RbPbSbCl6 in P312 by BLYP (remark: doubtful: it includes the strain energy of another functional's geometry) => formation energy from the elements -1.30 eV/atom
La4CdNiO4 in Cmmm by r2SCAN meta-GGA => density of states N(E) averaged over approximately EF ± 0.4 eV 0.473 states/eV per atom, frequency of the highest optical mode at Γ in the computed cell 505.4 cm⁻¹
SrMgO2 in P3121, on the lattice of BaMgO2 by DSH => computed lowest direct band-gap energy E_dir 6.179 eV
VSe (vanadium monoselenide) in P63/mmc, -1.6% biaxial strain in the (0001) plane by r2SCAN meta-GGA (remark: not the ground state) => magnetic moment 1.50 Bohr magnetons per atom
InAl2GaBAs5 in Cm, +1% biaxial strain in the (001) plane by GGA-PBEsol => lowest zone-center optical phonon frequency (negative if imaginary) 50.44 cm⁻¹
ScAlN2 in R-3m, -1.6% uniaxial strain along [11-20] by PET-OMAD-S (machine-learned potential) => volume per atom 9.6 Å3/atom
Si7C in Amm2, on the lattice of Ge7C by LAK => density of states N(E) averaged over approximately EF ± 0.2 eV 0.025 states/eV per atom
MgIn2GeO6 in R-3 by TPSS => computed Eg 2.15 eV
KNa2Sc3Se6 in Cm by GGA-PBEsol => volume per atom 23.8 Å3/atom
Ti2CrMn2Fe in C2/m by GGA-PBEsol (remark: without LO-TO splitting) => highest Γ-point phonon frequency 405 cm⁻¹
AuIrTe2 in R-3m by GGA-PBEsol => volume per atom 27.1 Å3/atom
SnGeSi6 in R3 by HSE06 hybrid DFT => computed Eg 0.00 eV
ScPdSn in F-43m by DFT-LDA => volume per atom 20.4 Å3/atom
Al3Ru2 in P-3m1, on the lattice of Al3Ni2 by PET-OMat-S (machine-learned potential) => lowest zone-center optical phonon frequency (negative if imaginary) 189.2 cm⁻¹
SeS (selenium monosulfide) in P1, +1.5% biaxial strain in the (010) plane by rVV10 (remark: doubtful: it relaxed to a cell whose proportions differ from the given one's by over 8%) => strain energy per atom 1.937 meV atom⁻¹, mean biaxial stress (tension positive) 0.826 GPa
As4SeS3Br4 in Cm by SCAN => computed Eg 1.54 eV
Ru4Al3Sn in Im-3m by WC => computed Eg 0.00 eV
Cs3KAuI2Cl in Pm by r2SCAN meta-GGA => volume per atom 48.7 Å3/atom
SnSi3 in R3m, -1.6% biaxial strain in the (0001) plane by PBEsol on HSE06 bands+SOC (remark: doubtful) => spherically averaged electron mobility μn (300 K) 700.8 cm2/V·s, mean electron mobility in the plane of strain at 300 K 642.9 cm2/V·s
Y2GeC in R-3m by HSE06 hybrid DFT => volume per atom 20.7 Å3/atom
Sr2SeH2 in I4/mmm by RPA@r2SCAN => formation energy from the elements -1.30 eV/atom
Ba4AsTe2I in I4/mmm by GGA-PBEsol (remark: doubtful) => static εr 17.8
RbHgAlF6 in P312, on the lattice of RbHgGaF6 by GGA-PBEsol (remark: without LO-TO splitting) => highest Γ-point phonon frequency 530 cm⁻¹
CuAlTe2 (copper aluminum telluride) in R3m, +4.5% uniaxial strain along [1-100], other dimensions held by r2SCAN+D3(BJ) => density of states N(E) averaged over approximately EF ± 0.2 eV 0.075 states/eV per atom
BaMgAlSn2 in I-4m2 by r2SCAN meta-GGA => ρ 4.968 g/cm3, mean nearest-neighbour (NN) spacing 3.033 angstrom, a-axis lattice constant 4.686 angstrom, c 12.97 angstrom, average Al-site bond length (4 nearest neighbors) 2.874 angstrom
CsRbH4N2 in Pm by r2SCAN meta-GGA (remark: without LO-TO splitting) => highest Γ-point phonon frequency 3442 cm⁻¹
Cd2OTe in I-42d, +3% biaxial strain in the (001) plane, other dimensions held by PET-OMat-S (machine-learned potential) => lowest zone-center optical phonon frequency (negative if imaginary) 44.44 cm⁻¹
In3Al2N5 in I-4m2 by r2SCAN meta-GGA => ρ 5.839 g/cm3, mean nearest-neighbour (NN) spacing 2.035 angstrom, a-axis lattice constant 3.348 angstrom, c 23.77 angstrom, average N-site bond length (4 nearest neighbors) 2.058 angstrom
HfTeH2 in R-3m by PET-OMAD-S+D3(BJ) (machine-learned potential) (remark: without LO-TO splitting) => highest Γ-point phonon frequency 1328 cm⁻¹
Ir2PtZn4 in Cmmm by GGA-PBEsol => K0 183 GPa
CsAuO2 in C2/m by r2SCAN meta-GGA (remark: doubtful: two programs disagree under PBEsol) => conduction-band effective mass 1.54 m_e
chalcopyrite copper aluminium diselenide by SCAN+rVV10 => computed Eg 1.42 eV [experimental value: band gap = 2.7 eV (chalcopyrite, direct)]